Calculated properties

rSCAN predicts that FeIr2Mo (space group Pmmm) (remark: not the ground state) has an electronic density of states near the Fermi level (within about 0.2 eV) of 0.651 states/eV per atom, a ⟨vF⟩ of 4.818 10⁵ m/s, a spin polarization near EF of -22.93 % and a maximum local spin moment of 2.993 Bohr magnetons.

PBEsol gives NaErTe2 (space group R-3m) an electronic density of states near the Fermi level (within about 0.2 eV) of 1.746 states/eV per atom, a ⟨vF⟩ of 0.699 10⁵ m/s, a spin polarization near EF of -85.79 % and a maximum local spin moment of 2.610 Bohr magnetons.

HSE06 predicts that BaRh2Sn (space group P63/mmc) has an electronic density of states near the Fermi level (within about 0.2 eV) of 0.320 states/eV per atom and a total-energy difference E − E_R-3m of 0.09 meV/atom.

HISS predicts that OSn2 (space group P42/mnm) has an electronic density of states near the Fermi level (within about 0.2 eV) of 0.340 states/eV per atom.

r2SCAN predicts that AlPd5 (space group P4/mmm) has a calculated energy band gap of 0.00 eV.

PET-OMat-S (machine-learned potential) gives Nb5Pt (space group C2/m) a compression modulus of 187 GPa.

rVV10 gives C10H10Br2N2 (space group P-1) (at 4 GPa) (remark: without LO-TO splitting) a highest Γ-point phonon frequency of 3189 cm⁻¹.

PBEsol predicts that CuGaO2 (space group Pna21) (uniaxial [001] strain of -1.6%) has a photon energy at which the absorption coefficient reaches 10 μm⁻¹ of 1.931 eV, a spectral reflectance at 589 nm of 19.73 %, a refractive index at a wavelength of 589 nm of 2.431, an extinction coefficient at 589 nm of 0.585, a refractive index at a wavelength of 193 nm of 1.859 and an extinction coefficient at 193 nm of 0.806.

rVV10 predicts that C16H11N3 (space group P-1) (1 GPa) (remark: doubtful) has a conduction-band effective mass of 5.24 m₀.

r2SCAN gives Fe4Pt3 (space group R3) an elastic constant C13 of 129.1 GPa, an elastic constant C33 of 320.6 GPa, an elastic constant C44 of 42.08 GPa, a maximum local spin moment of 3.160 Bohr magnetons, a Voigt-Reuss-Hill Poisson ratio ν_VRH of 0.421 and a longitudinal sound speed in the polycrystalline material of 4.204 km s⁻¹.

r2SCAN gives Cr2N4NbW (space group P3m1) (+1.6% (0001) biaxial strain, out-of-plane dimension fixed) a ⟨dNN⟩ of 1.933 Å, a shortest W nearest-neighbour distance of 1.996 Å and a maximum first-shell bond length around tungsten of 2.158 Å.

PBEsol gives Ag2Cu7 (space group Immm) a calculated energy band gap of 0.00 eV.

PET-OMAD-S (machine-learned potential) gives Cu2ZnPbS4 (space group P-42m) a ΔEf of -0.38 eV/atom.

GW (G0W0 from r2SCAN) gives ordered CaHf0.5Ti0.5O3 (space group I4/m) a calculated energy band gap of 4.91 eV.

OFR2 gives Al5Cu3Ru (space group I-4m2) (uniaxial ε_[100] = +2.4%, ε⊥ = 0) an electronic density of states near the Fermi level (within about 0.2 eV) of 0.486 states/eV per atom.

HSEsol predicts that Al5RhTa (space group P4/mmm) has an electronic density of states near the Fermi level (within about 0.2 eV) of 0.322 states/eV per atom.